{"formula": "amorphous Al2O3 with 7.2×10¹⁴ OH/cm²", "case": "reaction O-H* + EtI → O-C2H5* + HI (EtI = iodoethane), 1.11 nm² cell, gas at 10 Pa", "xc": "transition-state theory on HSE06-D3(BJ)//r2SCAN+rVV10", "remark": "r2SCAN+rVV10 missed its lab check on sticking probabilities; one patch of a glass that a learned potential made; other bonds change too; the slab has a lower form", "log10 of the site-normalized net reaction rate in s⁻¹ at 150 °C, with competing channels neglected": -1.9, "log10 of the site-normalized net reaction rate in s⁻¹ at 250 °C, with competing channels neglected": -1.7, "log10 of the site-normalized net reaction rate in s⁻¹ at 350 °C, with competing channels neglected": -1.4, "log10 of the site-normalized net reaction rate in s⁻¹ at 450 °C, with competing channels neglected": -1.3}
{"formula": "bare W(110)", "case": "reaction [C2H3O2]* + HfCp(NMe2)3 → NMe2* + [C2H3O2]Hf(C5H5)(NMe2)2* (HfCp(NMe2)3 = (cyclopentadienyl)tris(dimethylamido)hafnium) at a full inhibitor layer of acetic acid (bound by AcOH → C2H3O2* + ½ H2; 7.4 per nm²), less one molecule per cell,, 1.48 nm² cell, gas at 10 Pa", "xc": "transition-state theory on optB88-vdW//r2SCAN+rVV10", "remark": "not checked against measurements; from a constrained structure, not a true saddle; the final products' energy is unknown; with estimated vibrations", "log10 of the site-normalized net reaction rate in s⁻¹ at 150 °C, with competing channels neglected": -77.8, "log10 of the site-normalized net reaction rate in s⁻¹ at 250 °C, with competing channels neglected": -64.3, "log10 of the site-normalized net reaction rate in s⁻¹ at 350 °C, with competing channels neglected": -55.1}
{"formula": "bare Ru(0001)", "case": "reaction Ru(EtCp)2 → C14H17Ru* + H* (by C-H scission; Ru(EtCp)2 = bis(ethylcyclopentadienyl)ruthenium) at a full inhibitor layer of chlorotrimethylsilane (bound by SiMe3Cl → SiC3H8Cl* + ½ H2; 1.9 per nm²), 1.57 nm² cell, gas at 10 Pa", "xc": "transition-state theory on rev-vdW-DF2//r2SCAN+rVV10", "remark": "not checked against measurements; an unconfirmed saddle; assumes that the H is carried off; other bonds change too; the inhibitors move aside, over an unknown barrier; with estimated vibrations", "log10 of the site-normalized net reaction rate in s⁻¹ at 150 °C, with competing channels neglected": 4.2, "log10 of the site-normalized net reaction rate in s⁻¹ at 250 °C, with competing channels neglected": 4.1, "log10 of the site-normalized net reaction rate in s⁻¹ at 350 °C, with competing channels neglected": 4.1}
{"formula": "bare TiN(100)", "case": "reaction [C5H7O2]* + Zr(NMe2)4 → NMe2* + [C5H7O2]Zr(NMe2)3* (Zr(NMe2)4 = tetrakis(dimethylamido)zirconium) at a full inhibitor layer of acetylacetone (enol) (bound by Hacac → C5H7O2* + ½ H2; 3.4 per nm²), less one molecule per cell,, 1.78 nm² cell, gas at 10 Pa", "xc": "transition-state theory on rev-vdW-DF2//r2SCAN+rVV10", "remark": "not checked against measurements; other bonds change too; the product can fall back, so it assumes a further step that takes 1 s; with estimated vibrations", "log10 of the site-normalized net reaction rate in s⁻¹ at 150 °C, with competing channels neglected": -21.5, "log10 of the site-normalized net reaction rate in s⁻¹ at 250 °C, with competing channels neglected": -21.1, "log10 of the site-normalized net reaction rate in s⁻¹ at 350 °C, with competing channels neglected": -21.1}
{"formula": "amorphous SiO2 with 4.1×10¹⁴ OH/cm²", "case": "reaction butanal → C4H8O* (in which the surface's O-Si bond parts), 1.45 nm² cell, gas at 10 Pa", "xc": "transition-state theory on HSE06-D3(BJ)//r2SCAN+rVV10", "remark": "r2SCAN+rVV10 missed its lab check on sticking probabilities; one patch of a glass that a learned potential made; the slab has a lower form; with estimated vibrations", "log10 of the site-normalized net reaction rate in s⁻¹ at 150 °C, with competing channels neglected": -12.8, "log10 of the site-normalized net reaction rate in s⁻¹ at 250 °C, with competing channels neglected": -10.5, "log10 of the site-normalized net reaction rate in s⁻¹ at 350 °C, with competing channels neglected": -9.1, "log10 of the site-normalized net reaction rate in s⁻¹ at 450 °C, with competing channels neglected": -8.1}
{"formula": "amorphous Si3N4 with surface densities of 4.3 NH2 and 4.3 NH per nm²", "case": "reaction N-H* + MoCl5 → N-MoCl4* + HCl at a full inhibitor layer of benzoic acid (bound by PhCOOH + NH2* → C7H5O2* + NH3; 4.3 per nm²), 1.16 nm² cell, gas at 10 Pa", "xc": "transition-state theory on HSE06-D3(BJ)//r2SCAN+rVV10", "remark": "not checked against measurements; a higher saddle may lie on the way; an unconfirmed saddle; its edge-sharing tetrahedra may be unusually reactive; its electronic state is in doubt; one patch of a glass that a learned potential made; the by-product is still bonded; the slab has a lower form; with estimated vibrations", "log10 of the site-normalized net reaction rate in s⁻¹ at 250 °C, with competing channels neglected": -17.9, "log10 of the site-normalized net reaction rate in s⁻¹ at 400 °C, with competing channels neglected": -14.3, "log10 of the site-normalized net reaction rate in s⁻¹ at 550 °C, with competing channels neglected": -12.1}
{"formula": "clean copper (111) surface", "case": "reaction C6H13S* + H2O → HexSH + OH* at a full inhibitor layer of hexanethiol (bound by HexSH → C6H13S* + ½ H2; 6.1 per nm²), 1.48 nm² cell, gas at 10 Pa", "xc": "transition-state theory on rev-vdW-DF2//r2SCAN+rVV10", "remark": "r2SCAN+rVV10 missed its lab check on layers' densities and losses; a higher saddle may lie on the way", "log10 of the site-normalized net reaction rate in s⁻¹ at 150 °C, with competing channels neglected": -13.7, "log10 of the site-normalized net reaction rate in s⁻¹ at 250 °C, with competing channels neglected": -11.0, "log10 of the site-normalized net reaction rate in s⁻¹ at 350 °C, with competing channels neglected": -9.1, "log10 of the site-normalized net reaction rate in s⁻¹ at 450 °C, with competing channels neglected": -7.7}
{"formula": "amorphous HfO2 with 6.7×10¹⁴ OH/cm²", "case": "reaction O-H* + InMe3 → O-InMe2* + CH4 (InMe3 = trimethylindium), 1.19 nm² cell, gas at 10 Pa", "xc": "transition-state theory on optB88-vdW//r2SCAN+rVV10", "remark": "r2SCAN+rVV10 missed its lab check on sticking probabilities; one patch of a glass that a learned potential made", "log10 of the site-normalized net reaction rate in s⁻¹ at 150 °C, with competing channels neglected": 4.3, "log10 of the site-normalized net reaction rate in s⁻¹ at 250 °C, with competing channels neglected": 4.2, "log10 of the site-normalized net reaction rate in s⁻¹ at 350 °C, with competing channels neglected": 4.0, "log10 of the site-normalized net reaction rate in s⁻¹ at 450 °C, with competing channels neglected": 3.5}
{"formula": "silicon (100) surface, 2×1 dimer reconstruction, with one hydrogen atom on each dimer atom", "case": "reaction Si-H* + Hf(NMe2)4 → Si-Hf(NMe2)3* + HNMe2 (Hf(NMe2)4 = tetrakis(dimethylamido)hafnium) at a full inhibitor layer of butylphosphonic acid (bound by BuPO3H2 + H* → PC4H10O3* + H2; 5.1 per nm²), 1.18 nm² cell, gas at 10 Pa", "xc": "transition-state theory on optB88-vdW//r2SCAN+rVV10", "remark": "not checked against measurements; a surface atom is drawn up, over an unknown barrier; from a constrained structure, not a true saddle; its electronic state is in doubt; other bonds change too; the final products' energy is unknown; with estimated vibrations", "log10 of the site-normalized net reaction rate in s⁻¹ at 150 °C, with competing channels neglected": -67.4, "log10 of the site-normalized net reaction rate in s⁻¹ at 250 °C, with competing channels neglected": -55.6, "log10 of the site-normalized net reaction rate in s⁻¹ at 350 °C, with competing channels neglected": -47.5}